1. AlNi in Pm-3m, brittle cleavage along a (110) sheet of Cu solutes occupying Ni lattice sites, 2.16 Cu per nm² or 1 per 4 primitive cells of the plane, neutral cell, cut between atomic planes 2.02 Å apart, with Ni and Al outermost on both sides: RPBE on rescaled r²SCAN geometries (remark: not checked against measurements) change in the work of rigid separation from the pure host value, per copper atom -0.37 eV, σ_max of the rigid traction–separation curve (estimated at the r²SCAN peak position) 22.2 GPa, relative change in maximum cleavage stress with respect to the pristine crystal, estimated at the separation where the r²SCAN traction peaks -2.7 %